{"formula": "HfZrAsP", "sg": "R3m, rhombohedral", "xc": "N12", "volume [Å³/atom]": 18}
{"formula": "InAlTe3", "sg": "Cc, monoclinic", "xc": "DFT (PBEsol)", "mean electron effective mass [m_e]": 0.25}
{"formula": "Mg3MoP4", "sg": "Pmn2_1, orthorhombic", "xc": "mBJ", "remark": "doubtful", "hole mass (harmonic mean over directions) [m_e]": 0.887}
{"formula": "ZnScSe2", "sg": "R-3m, rhombohedral", "xc": "r2SCAN meta-GGA", "resistivity times mean free path, ρλ (in the basal plane) [10⁻¹⁶ Ω m²]": 26.85, "resistivity times mean free path, ρλ (along c) [10⁻¹⁶ Ω m²]": 15.81}
{"formula": "CoNiAgIr", "sg": "Pmm2, orthorhombic", "case": "-0.5% uniaxial strain along [010]", "xc": "r2SCAN meta-GGA", "computed band gap [eV]": 0.0}
{"formula": "Na3ScO3", "sg": "Pm-3m, cubic", "xc": "r2SCAN meta-GGA", "mean electron effective mass [m_e]": 0.45}
{"formula": "Cs5AgI4", "sg": "I4/mmm, tetragonal", "xc": "r2SCAN meta-GGA", "volume [Å³/atom]": 58}
{"formula": "RbPbSbCl6", "sg": "P312, trigonal", "case": "at 0.5 GPa", "xc": "PBEsol+D3", "computed smallest direct gap [eV]": 2.865}
{"formula": "magnesium sulphide (MgS)", "sg": "R3m, rhombohedral", "case": "on the lattice of MgSe", "xc": "r2SCAN-L", "computed band gap [eV]": 3.2}
{"formula": "Ti2Nb2N3", "sg": "I4/mmm, tetragonal", "xc": "PET-OMat-S (machine-learned potential)", "elastic constant C44 [GPa]": 103.2, "Poisson's ratio (Hill average)": 0.277, "longitudinal speed of sound in a polycrystal [km/s]": 8.039, "transverse speed of sound in a polycrystal [km/s]": 4.468, "elastic Debye temperature [K]": 655.7}
{"formula": "MgSn4Se5", "sg": "R-3m, rhombohedral", "xc": "DFT (PBEsol)", "density of states within about 0.2 eV of the Fermi level [states/eV per atom]": 0.038, "shear modulus (Hill average) [GPa]": 29.06, "Young's modulus (Hill average) [GPa]": 74.52, "elastic constant C11 [GPa]": 91.49, "elastic constant C12 [GPa]": 32.96, "elastic constant C13 [GPa]": 45.49}
{"formula": "molybdenum diphosphide (MoP2)", "sg": "C2/m, monoclinic", "xc": "BEEF-vdW", "formation energy [eV/atom]": -0.5}
{"formula": "ScNiCoIn", "sg": "F-43m, cubic", "case": "on the lattice of ScIrCoIn", "xc": "GAM", "remark": "without LO-TO splitting", "highest zone-center phonon frequency [cm-1]": 255}
{"formula": "ordered CdS0.2Se0.8", "sg": "R3m, rhombohedral", "xc": "GW (G0W0 from r2SCAN)", "computed band gap [eV]": 1.4}
{"formula": "β-Ti3Au", "sg": "Pm-3n", "xc": "LAK", "formation energy [eV/atom]": -0.3}
{"formula": "KRbIn2As2O", "sg": "Cm, monoclinic", "xc": "HSE06 hybrid DFT", "computed band gap [eV]": 1.5}
{"formula": "InGaBP3", "sg": "P3m1, trigonal", "case": "-2% uniaxial strain along [0001]", "xc": "AM05", "energy relative to the unstrained cell [meV/atom]": 4.588, "uniaxial stress, positive in tension [GPa]": -3.865}
{"formula": "B2AsSb", "sg": "P-4m2, tetragonal", "case": "-2.25% uniaxial strain along [001], other dimensions held", "xc": "r2SCAN meta-GGA", "energy relative to the unstrained cell [meV/atom]": 6.201, "uniaxial stress, positive in tension [GPa]": -5.536}
{"formula": "ThSe2Cl2", "sg": "C2/m, monoclinic", "case": "-1.5% biaxial strain in the (001) plane", "xc": "HSE06+D3(BJ)", "lowest optical phonon at the zone centre (negative if imaginary) [cm⁻¹]": 39.58}
{"formula": "B2 PdCu", "sg": "Pm-3m", "xc": "DFT (PBEsol)", "density of states within about 0.2 eV of the Fermi level [states/eV per atom]": 1.036, "mean Fermi velocity [10⁵ m/s]": 3.029}
{"formula": "ordered Mg0.5Hg0.5F2", "sg": "P4/mmm, tetragonal", "xc": "BLYP", "remark": "doubtful", "hole mass (harmonic mean over directions) [m_e]": 2.658}
{"formula": "In2Ga3P4Sb", "sg": "R3m, rhombohedral", "case": "-1.6% biaxial strain in the (0001) plane", "xc": "SOGGA", "energy relative to the unstrained cell [meV/atom]": 5.912, "mean in-plane stress, positive in tension [GPa]": -2.472}
{"formula": "TiRuIrIn", "sg": "F-43m, cubic", "xc": "mBEEF", "formation energy [eV/atom]": -0.6}
{"formula": "Ca2ZnO3", "sg": "Cmc2_1, orthorhombic", "xc": "PBE0", "computed band gap [eV]": 4.8}
{"formula": "L12 titanium trialuminide", "sg": "Pm-3m, cubic", "case": "+3% shear strain between [110] and [001]", "xc": "TM", "density of states within about 0.2 eV of the Fermi level [states/eV per atom]": 0.580, "mean Fermi velocity [10⁵ m/s]": 5.158, "energy relative to the unstrained cell [meV/atom]": 4.109, "shear stress [GPa]": 2.829}
{"formula": "CuIn2PSe2", "sg": "I-4m2, tetragonal", "case": "at 2 GPa", "xc": "WC", "remark": "without LO-TO splitting", "highest zone-center phonon frequency [cm-1]": 322}
{"formula": "Nb4Si3GeSe4", "sg": "I-42m", "xc": "optPBE-vdW", "formation energy [eV/atom]": -0.6}
{"formula": "BaTiN2", "sg": "P4/nmm", "case": "on the lattice of BaHfN2", "xc": "HSE06 hybrid DFT", "computed band gap [eV]": 1.8}
{"formula": "Rb2Ga2SeTe3", "sg": "C2, monoclinic", "xc": "PBE0+SOC", "computed band gap [eV]": 2.8}
{"formula": "Cs2KMoBr6", "sg": "Fm-3m", "case": "on the lattice of Cs2KMoCl6", "xc": "MACE-MPA-0 (machine-learned potential)", "remark": "without LO-TO splitting", "highest zone-center phonon frequency [cm-1]": 260}
{"formula": "Mg2PdAg", "sg": "Fm-3m", "xc": "DFT (PBEsol)", "phonon-limited resistivity at 300 K [μΩ cm]": 4}
{"formula": "Bi4Te4SeS", "sg": "P2/m, monoclinic", "xc": "rVV10", "bulk modulus [GPa]": 34}